Simulation summary

crystal  space group  system  method  remark  result
(010) V₇Ru₅ surface  Cmmm  12.6 Å film  HISS  -  electronic density of states near the Fermi level (within about 0.2 eV) 0.527 states/eV per atom
WCrB  Immm  -  HSE06 hybrid DFT  -  electronic density of states near the Fermi level (within about 0.2 eV) 0.380 states/eV per atom
(112̄0) V₂CGe surface  R3m  7.4 Å film  DFT (PBEsol)  -  electronic density of states near the Fermi level (within about 0.2 eV) 0.761 states/eV per atom; spin polarization around the Fermi energy 14.81 %; maximum local spin moment 0.481 Bohr magnetons
(100) Ag₄TeO₅ surface  I4/m  12.4 Å film  r2SCAN meta-GGA  -  electronic density of states near the Fermi level (within about 0.2 eV) 0.428 states/eV per atom
(100) ScZr₂Co surface  Pnma  9.2 Å film  r2SCAN+rVV10  -  electronic density of states near the Fermi level (within about 0.2 eV) 1.266 states/eV per atom
Ti₃Pd₄  I4/mmm  -  HSE06 hybrid DFT  -  electronic density of states near the Fermi level (within about 0.2 eV) 0.604 states/eV per atom
TiW2NbO8  Imm2  (010) surface, 10.3 Å film  DFT (PBEsol)  -  electronic density of states near the Fermi level (within about 0.2 eV) 0.456 states/eV per atom
V₂PdAgS₄  P3̄m1  -  DFT (PBEsol)  -  electronic density of states near the Fermi level (within about 0.2 eV) 0.373 states/eV per atom; polycrystalline shear modulus in the Voigt-Reuss-Hill approximation 49.85 GPa; VRH Young's modulus 130.9 GPa; elastic modulus C11 177.4 GPa; elastic modulus C12 50.80 GPa; elastic modulus C13 67.12 GPa
(100) SrAu₃Sn₂ surface  C2/m  8.3 Å film  r2SCAN meta-GGA  doubtful  electronic density of states near the Fermi level (within about 0.2 eV) 0.248 states/eV per atom
(100) YbMn₂Ge₂ surface  I4/mmm  7.8 Å film  HSE06 hybrid DFT  -  electronic density of states near the Fermi level (within about 0.2 eV) 0.384 states/eV per atom; spin polarization around the Fermi energy 20.90 %; maximum local spin moment 3.700 Bohr magnetons
PdNi2B  Cmcm  (001) surface, 13.3 Å film  optB88-vdW  -  electronic density of states near the Fermi level (within about 0.2 eV) 0.622 states/eV per atom
(001) LaZnGa₃ surface  P2₁/m  11.4 Å film  HISS  -  electronic density of states near the Fermi level (within about 0.2 eV) 0.308 states/eV per atom
(110) Ta₂AuAl surface  P4/mmm  4.0 Å film  DFT (PBEsol)  -  electronic density of states near the Fermi level (within about 0.2 eV) 0.719 states/eV per atom
(100) TaRh₂ surface  Cmmm  3.9 Å film  DFT-LDA  -  electronic density of states near the Fermi level (within about 0.2 eV) 0.861 states/eV per atom
LaPdSb₂  -  film, in (100) orientation,, about 9 Å thick, with Bi for the outermost Sb  DFT (PBEsol)  -  electronic density of states near the Fermi level (within about 0.2 eV) 0.636 states/eV per atom
(100) TaPd₃ surface  Pmmn  11.3 Å film  DFT-LDA  -  electronic density of states near the Fermi level (within about 0.2 eV) 0.540 states/eV per atom
(010) V₂Rh₃ surface  Immm  7.1 Å film  DFT (PBEsol)  -  electronic density of states near the Fermi level (within about 0.2 eV) 1.241 states/eV per atom
(101̄0) NiAs-type CoS surface  -  5.7 Å film  MS-PBEl  -  electronic density of states near the Fermi level (within about 0.2 eV) 0.834 states/eV per atom
(100) Hf₅RhSb₂ surface  I4/mcm  10.9 Å film  SOGGA  -  electronic density of states near the Fermi level (within about 0.2 eV) 1.046 states/eV per atom
(100) Au₃Cu surface  I4/mmm  7.9 Å film  HSE06 hybrid DFT  -  electronic density of states near the Fermi level (within about 0.2 eV) 0.257 states/eV per atom
Mg₄GaSn₅  P4/mmm  -  r2SCAN meta-GGA  -  electronic density of states near the Fermi level (within about 0.2 eV) 0.406 states/eV per atom
Pd₃Te₂  R32  -  r2SCAN meta-GGA  -  electronic density of states near the Fermi level (within about 0.2 eV) 0.333 states/eV per atom
PdIn  P213  (001) surface, 5.2 Å film  r2SCAN+D3(BJ)-ATM  doubtful  electronic density of states near the Fermi level (within about 0.2 eV) 0.507 states/eV per atom
(112̄0) HfZr₃Sb₂P₂ surface  P3m1  9.5 Å film  SG4  -  electronic density of states near the Fermi level (within about 0.2 eV) 0.452 states/eV per atom